Calculated properties

| Compound | System | Method | Remark | log10 of net reaction events per site per second at 150 °C, disregarding competing reactions | log10 of net reaction events per site per second at 250 °C, disregarding competing reactions | log10 of net reaction events per site per second at 350 °C, disregarding competing reactions |
|---|---|---|---|---|---|---|
| clean Ru(0001) | reaction [C4H9S]* + HfCp(NMe2)3 → NMe2* + [C4H9S]Hf(C5H5)(NMe2)2 (HfCp(NMe2)3 = (cyclopentadienyl)tris(dimethylamido)hafnium) at a full inhibitor layer of butanethiol (bound by BuSH → C4H9S* + ½ H2; 5.7 per nm²), less one molecule per cell,, 1.57 nm² surface unit cell, gas-phase pressure of 10 Pa | transition-state theory on optB88-vdW//r2SCAN+rVV10 | not checked against measurements; from a constrained structure, not a true saddle; the final products' energy is unknown; with estimated vibrations | -55.3 | -46.1 | -39.8 |
| amorphous HfO2 with 6.7 OH/nm² | reaction O-H* + HfCl4 → O-HfCl3* + HCl at a full inhibitor layer of ethanethiol (bound by EtSH + OH* → C2H5S* + H2O; 3.3 per nm²), less one molecule per cell,, 1.19 nm² surface unit cell, gas-phase pressure of 10 Pa | transition-state theory on HSE06-D3(BJ)//r2SCAN+rVV10 | not checked against measurements; one patch of a glass that a learned potential made; with estimated vibrations | -6.3 | -2.6 | -0.1 |